compound & space group & functional & result \\
\hline
CrTlNa$_2$F$_8$ & Cmmm & r2SCAN+U & chromium electric field gradient (V$_{zz}$) -6.31 ×10²¹ V/m²; (V$_{xx}$ − V$_{yy}$)/V$_{zz}$ at the Cr site 0.22; abs(C$_Q$) for Cr 22.9 MHz; Cr NQR frequency ν$_{NQR}$ (highest line) 11.5 MHz \\
Zn$_3$Cu$_2$Ni & P4/mmm & r²SCAN & average volume per atom 12 A^3/atom \\